Compound, Symmetry, Case, Method, Remark, Energy above the most favorable binding site at the step [eV]
Ru (elemental ruthenium), "P63/mmc, #194", "F atom adsorption on the (0001) surface, (01-19) vicinal, no reconstruction, terraces averaging 10.5 Å in width separated by alternating A- and B-type steps, coverage of one F per 8.1 Å of step, F adsorbed at the close-packed A-step with a square microfacet, binding to 1 Ru in the edge row", DFT (PBEsol), not checked against measurements; on a coarse k-mesh; may be a saddle, 0.20